Within HISS, interstitial O atom in the vicinity of the a-Al2O3/a-In3GaZn2O8 interface (2.2 Å into the amorphous Al2O3 from interface 1, bonded to 1 Al + 1 In + 1 O at charge +2, bonded to 2 Al + 1 In at charge -2, Fermi level at the VBM of amorphous In3GaZn2O8, against O2 molecules) (remark: one site in one model; not checked against measurements) is found to have a formation energy, charge state +2 of -0.70 eV, a formation energy, charge state +1 of -0.25 eV and a formation energy, charge state 0 of 1.37 eV.
O-precovered Mo(110) (9.1 O per nm²) with adsorbed Mo(CH2CHCH2)3(CH2CHCH) (1.75 nm² cell) was studied in r²SCAN+rVV10//rev-vdW-DF2 (remark: the same calculation in rev-vdW-DF2 missed its lab check on clean surfaces), where its reaction energy of formation from solid molybdenum, gaseous CH4 and gaseous H2 equals 11.47 eV and its adsorption energy difference from the bare surface (positive if weaker) equals 3.43 eV.
SiH2OCH(CH3)2/Ti5Si3(0001) with mixed Si/Ti termination was studied in rev-vdW-DF2 (remark: this method missed its lab check; the program warned about an electronic state), where its formation energy relative to CH4(g), H2O(g), SiH4(g) and H2(g) equals -1.20 eV.
Ti(CH3NCH2)(N(CH3)2)3 adsorbed on Si/Ti-terminated C54-TiSi2(131) (axes a < b < c) was studied in optB88-vdW//rev-vdW-DF2 (remark: the same calculation in rev-vdW-DF2 missed its lab check), where its formation energy referenced to solid Ti and gas-phase CH4, NH3 and H2 equals 2.49 eV.
an O vacancy near the o-HfO2(100)/a-SiO2 interface (4.6 Å into the amorphous SiO2 from interface 2, at a site bonded to 2 Si, Fermi level at the VBM of orthorhombic HfO2, against O2 molecules) was studied in HISS (remark: one site in one model; not checked against measurements), where its formation energy, charge state +1 equals 4.29 eV and its formation energy, charge state 0 equals 5.71 eV.
Within HISS, fluorine substituting for oxygen in amorphous indium zinc oxide with In:Zn = 1:2 (at an O site originally bonded to Zn at 1.95 Å, In at 2.15 Å, In at 2.23 Å, Zn at 2.46 Å, In at 2.48 Å, Fermi level at the conduction band minimum, against ½F2 and ½O2) (remark: a learned potential made the glass; not checked against measurements; one site in one model) is found to have a formation energy of the defect in the +1 charge state of -1.64 eV.
atomic Ni adsorbed on Al-terminated NiAl(100) was studied in r²SCAN+rVV10//rev-vdW-DF2 (remark: the same calculation in rev-vdW-DF2 missed its lab check), where its E_f vs. bulk Ni equals 0.05 eV.
Within RPBE//rev-vdW-DF2, SiBrI on the Mo/Si-terminated (110) surface of tetragonal MoSi2 (remark: the same calculation in rev-vdW-DF2 missed its lab check; some starts fell apart, so it may be short-lived) is found to have a formation energy relative to HBr(g), SiH4(g), HI(g) and H2(g) of -2.18 eV.
interstitial O near the interface of amorphous Al2O3 on amorphous SiO2 (0.5 Å into the amorphous Al2O3 from interface 2, bonded to 1 O + 1 Si at charge +1, bonded to 1 Al + 1 Si at charge -2, Fermi level at the VBM of amorphous Al2O3, against O2 molecules) was studied in HISS (remark: one site in one model; not checked against measurements), where its formation energy, charge state 0 equals 1.30 eV.
Within HISS, V_As near the interface of coherently strained In0.5Ga0.5As on InP(001) (0.8 Å into the In0.5Ga0.5As from interface 1, at a site bonded to 1 Ga + 3 In, Fermi level at the VBM of In0.5Ga0.5As, against grey As) (remark: one site in one model; not checked against measurements) is found to have a formation energy, charge state +3 of 2.65 eV, a formation energy, charge state +2 of 2.78 eV, a formation energy, charge state +1 of 2.51 eV, a formation energy, charge state 0 of 3.38 eV and a formation energy, charge state -1 of 4.23 eV.
Within r²SCAN+rVV10//rev-vdW-DF2, SiH2CH3 adsorbed on the Si-terminated NbSi2(10-12) surface pre-covered by 16.3 F nm⁻² (1.53 nm² cell) (remark: the same calculation in rev-vdW-DF2 missed its lab check on clean surfaces; the surface itself rearranges; the layer rearranges into a higher form than its reference, and a lower one may exist; the layer has a lower arrangement that the search missed; may include a further rebuilding of the surface) is found to have a formation energy referenced to gas-phase CH4, SiH4 and H2 of 0.66 eV and an adsorption energy difference from the bare surface (positive if weaker) of 1.55 eV.
atomic H adsorbed on Rh(111) precovered with 5.0 I per nm² (1.01 nm² cell) was studied in rev-vdW-DF2 (remark: this method missed its lab check on clean surfaces), where its formation energy relative to H2(g) equals -0.35 eV and its adsorption energy difference from the bare surface (positive if weaker) equals 0.17 eV.
Within HSE06 (relaxed in HSE06), chlorine substituting for oxygen in amorphous gallium zinc oxide with Ga:Zn = 5:1 (at an O site originally bonded to Ga at 1.79 Å, Ga at 1.88 Å, Ga at 1.91 Å, Fermi level at the conduction band minimum, against ½Cl2 and ½O2) (remark: a learned potential made the glass; not checked against measurements; one site in one model; the ion has left its site, so it's more like an interstitial near a neutral vacancy) is found to have a formation energy of the defect in the -1 charge state of 2.03 eV.
Within r²SCAN+rVV10//rev-vdW-DF2, cyclo[CH2CH2CHCHCH] adsorbate on the Al/Cu-terminated (001) surface of CuAl in its η2 phase (axis setting b < c < a) (remark: the same calculation in rev-vdW-DF2 missed its lab check) is found to have a formation energy (reference species: CH4(g), H2(g)) of 4.73 eV.
CH3CH2CH adsorbed on Al-terminated Ni2Al3(10-11) was studied in r²SCAN+rVV10//rev-vdW-DF2 (remark: the same calculation in rev-vdW-DF2 missed its lab check), where its formation energy (reference species: CH4(g), H2(g)) equals 1.71 eV.
Within HSE06 (relaxed in HSE06), self-trapped holes (a peroxide at charge +2) in amorphous Ga-Zn oxide (Ga:Zn = 1:2) (mean over sites at the top of the valence band, Fermi level at the conduction band minimum, against the perfect film) (remark: a learned potential made the glass; not checked against measurements, and a related check on crystals missed) is found to have a formation energy of the defect in the +2 charge state of 4.33 eV and a formation energy of the defect in the +1 charge state of 2.41 eV.
Within RPBE//rev-vdW-DF2, Al(CH3CH(CH2)CH3) adsorbed on Al-terminated D023-ZrAl3(110) (remark: the same calculation in rev-vdW-DF2 missed its lab check) is found to have a reaction energy of formation from solid aluminum, gaseous CH4 and gaseous H2 of 2.98 eV.
Within HISS, an O vacancy near the interface of monoclinic-phase ZrO2(001) on an amorphous SiO2 layer (1.9 Å into the amorphous SiO2 from interface 2, at a site bonded to 2 Si, Fermi level at the VBM of monoclinic ZrO2, against O2 molecules) (remark: one site in one model; not converged with the cell's size; not checked against measurements) is found to have a formation energy, charge state +2 of -1.20 eV.
F-precovered Ir(211) (12.8 F per nm²) with adsorbed CH3O (1.09 nm² cell) was studied in RPBE//rev-vdW-DF2 (remark: the same calculation in rev-vdW-DF2 missed its lab check on clean surfaces; the layer rearranges into a higher form than its reference, and a lower one may exist), where its formation energy referenced to gas-phase CH4, H2O and H2 equals 2.05 eV and its adsorption energy difference from the bare surface (positive if weaker) equals 1.07 eV.
a near-interface arsenic vacancy in the Al2O3/In-terminated InAs(001) stack (8.2 Å into the InAs from interface 2, the lower cation-terminated (001) face of InAs against Al2O3, at a site bonded to 4 In, Fermi level at the VBM of InAs, against grey As) was studied in HSE06 (remark: one site in one model; not checked against measurements), where its formation energy, charge state +3 equals 2.17 eV, its formation energy, charge state +2 equals 2.46 eV, its formation energy, charge state +1 equals 2.15 eV, its formation energy, charge state 0 equals 2.89 eV and its formation energy, charge state -1 equals 3.42 eV.
SiHBr/HfSi(210) (Si termination, lattice parameters b < c < a) was studied in RPBE//rev-vdW-DF2 (remark: the same calculation in rev-vdW-DF2 missed its lab check), where its formation energy referenced to gas-phase SiH4, HBr and H2 equals -1.11 eV.
Within HISS, near-interface O interstitial in HfSiO4/Si(001) (0.5 Å into the Si from interface 2, the lower (001) face of Si against HfSiO4, bonded to 3 Si at charge +2, bonded to 2 Si at charge -2, Fermi level at the VBM of Si, against O2 molecules) (remark: one site in one model; not checked against measurements) is found to have a formation energy, charge state 0 of -4.22 eV.
Within rev-vdW-DF2, CN adsorbed on Al/Co-terminated CoAl(110) precovered with 3.3 I per nm² (0.91 nm² cell) (remark: this method missed its lab check on clean surfaces) is found to have a formation energy referenced to gas-phase CH4, NH3 and H2 of 1.46 eV and an adsorption energy difference from the bare surface (positive if weaker) of -0.17 eV.
Within HSE06, a vacant Si site near the boundary between Si4O5N2 and a Si(001) substrate (1.0 Å into the Si from interface 1, at a site bonded to 1 O + 3 Si, Fermi level at the VBM of Si, against Si) (remark: one site in one model; a nearby site is lower; a lower state of another sort isn't counted; not checked against measurements) is found to have a formation energy, charge state -1 of 4.45 eV.